When interstitial iron (Feᵢ) diffusion in zinc-blende boron nitride (charge state +2) is calculated with HSE06 (remark: At the highest saddle the closed shell isn't the lowest electronic state; this method missed its lab check), the E_mig for diffusion in three dimensions is 3.68 eV.

When the (110) surface of CuGaSeS (Cc, monoclinic) (Cu-terminated, with Se and Cu beneath, from the bulk band edges) is calculated with HSE06, the ionization potential (IP) is 5.72 eV.

We ran r²SCAN on the (010) surface of Cu2CdSnSeS3 (Cm) (ending in half a plane of CuS over CuS and, on the other side, ending in half a plane of CuS over CdSnSeS) and found that its γ_avg is 0.53 J/m2 and its average of the principal surface stresses (mean of both faces, tension positive) is 0.2 N/m.

We ran r²SCAN on the (10-14) surface of Ba₂CaPt₇B₂ (R-3m, rhombohedral) (Ba-terminated, with B beneath) and found that its work function Φ is 2.91 eV.

We ran r2SCAN with HSE06 band edges on magnesium substituting for gallium (Mg(Ga)) in In₃GaO₆ (R-3, rhombohedral) (Wyckoff position 3a (0, 0, 0)) and found that its charge-state transition level (0/1−) referenced to the VBM is 0.74 eV and its charge-state transition level (0/1−) under the CBM is 2.25 eV.

We ran r²SCAN on the (10-10) surface of MnFeGe (P-3m1, trigonal) (FeGe-terminated, with 2 Mn beneath) and found that its work function Φ is 4.56 eV.

We ran DD-RSH-CAM on a carbon vacancy (V(C)) in Y₄C₇ (P2₁/c, monoclinic) (atomic position 4e: 0.21, 0.12, 0.95) and found that its charge-state transition level (3+/2+) referenced to the VBM is 0.25 eV and its charge-state transition level (3+/2+) under the CBM is 0.87 eV.

We ran r²SCAN on gallium vacancy diffusion in β-gallium(III) oxide (charge state -3) (remark: In 90 sites r2SCAN's value is 1.57 eV, so it may not be converged with the cell's size; not checked against measurements) and found that its E_mig for a single NN jump of 3.04 Å is 1.14 eV.

We ran r²SCAN on the (010) surface of thulium pentaphosphide (TmP₅) (P2₁/m, monoclinic) (P-terminated, with P and P beneath, from the bulk band edges) (remark: 4f levels left out) and found that its ionization potential (IP) is 5.43 eV.

We ran r2SCAN+rVV10 on RhVSe₄ (Cm, monoclinic) and found that its centre-to-centre layer separation in the crystal is 5.97 Å and its shortest interatomic distance between layers is 3.54 Å.

We ran r2SCAN with HSE06 band edges on a barium vacancy (V(Ba)) in Ba₄Hf₃O₁₀ (I4/mmm, tetragonal) (atomic position 4e: 0, 0, 0.3) (remark: further charges may be stable) and found that its ZPL energy for electron capture by the -1 charge state is 4.32 eV, its Franck-Condon shift d_FC for capture of an electron by a center of charge -1 is 1.25 eV, its ⟨ħω⟩ (e⁻ capture, initial q = -1) is 47 meV, its Huang–Rhys factor (lower bound) for electron capture in the -1 charge state is 26.4, its classical barrier for electron capture by multiphonon emission at a center of charge -1 is 1.88 eV and its vertical emission energy for radiative electron capture by the -1 state is 3.07 eV.

We ran r2SCAN with HSE06 band edges on interstitial Li in Bi2(SeO3)3 (P21/c) (remark: further charges may be stable) and found that its FWHM at 300 K of the luminescence from hole capture by a centre of charge 0 is 0.82 eV.

When gallium substituting for zirconium next to strontium substituting for zirconium (Ga(Zr)–Sr(Zr)) in monoclinic zirconium dioxide is calculated with HSE06 (remark: the host may rearrange around Ga_Zr–Sr_Zr(0); the host may rearrange around Sr_Zr(0)), the E_b for (Ga(Zr)-Sr(Zr))[0] from Ga(Zr)[0] + Sr(Zr)[0] (> 0 is attractive) is 1.27 eV.

When the (001) surface of Ca₂ScHfBi₄ (P2/m, monoclinic) (terminated by half a layer of Ca, with 2 Bi beneath) is calculated with r2SCAN+rVV10, the surface energy per unit area is 1.03 J/m2.

When the (110) surface of GaTi₂V₂Se₈ (Imm2, orthorhombic) (terminated by 4 Se, with TiV beneath) is calculated with r²SCAN, the γ_avg is 0.31 J/m2 and the average of the principal surface stresses (mean of both faces, tension positive) is 1.0 N/m.

When lithium substituting for zinc (Li(Zn)) in Mg₃ZnO₄ (P-43m, cubic) is calculated with r2SCAN with HSE06 band edges (remark: further charges may be stable), the ZPL energy for electron capture by the 0 charge state is 2.65 eV, the Franck-Condon shift d_FC for capture of an electron by a center of charge 0 is 1.09 eV, the ⟨ħω⟩ (e⁻ capture, initial q = 0) is 57 meV, the Huang–Rhys factor (lower bound) for electron capture in the 0 charge state is 19.0, the classical barrier for electron capture by multiphonon emission at a center of charge 0 is 0.56 eV and the vertical emission energy for radiative electron capture by the 0 state is 1.57 eV.

We ran r2SCAN+rVV10 on the (001) surface of BaLaAgS₃ (Cmcm, orthorhombic) (terminated by half a layer of BaAgS, with S beneath, from the bulk band edges) and found that its ionization potential (IP) is 4.98 eV.

We ran r2SCAN with HSE06 band edges on Mg on Al's site in ZnAl2O4 spinel (Fd-3m) (in the growth that favours it most) (remark: further charges may be stable) and found that its charge-state +1 formation energy (E_F at the VB maximum) is 2.47 eV, its charge-state 0 formation energy (E_F at the VB maximum) is 1.79 eV and its charge-state -1 formation energy (E_F at the VB maximum) is 2.86 eV.

We ran r²SCAN on the (011) surface of Ta3MnRu4 (Pmmm) (ending in MnRu over TaRu) and found that its work function Φ is 3.84 eV.

When iron substituting for tantalum (Fe(Ta)) in argyrodite-type Ag₇TaS₆ (Pc, monoclinic) is calculated with r2SCAN with HSE06 band edges, the zero-phonon energy for hole capture at a centre of charge -2 is 1.04 eV, the Franck-Condon shift d_FC for capture of a hole by a center of charge -2 is 0.14 eV, the PL peak position for radiative hole capture by the -2 charge state is 0.90 eV and the FWHM at 300 K of the luminescence from hole capture by a centre of charge -2 is 0.20 eV.

We ran r2SCAN+rVV10 on Tl₄ThS₄ (C2/m, monoclinic) and found that its computed E_g^dir is 2.13 eV and its computed band gap with SOC is 1.65 eV.

When potassium substituting for barium (K(Ba)) in BaCu₆Ge₂S₈ (Pbcm, orthorhombic) (at the defect's most favorable μ limit) is calculated with r2SCAN with HSE06 band edges, the formation energy with the Fermi level at midgap is -0.22 eV.

We ran r²SCAN on the (101) surface of MoSi2-type Zr₂Pd (I4/mmm, tetragonal) (Pd-terminated, with Zr beneath) and found that its work function Φ is 3.98 eV.

When interstitial silicon (Siᵢ) diffusion in gallium(III) phosphide (GaP) (charge state +2) is calculated with HSE06, the barrier to long-range migration in three dimensions is 1.03 eV.